## CsInBr3 [P21/c]
r2SCAN+rVV10 results
computed least direct gap: 3.37 eV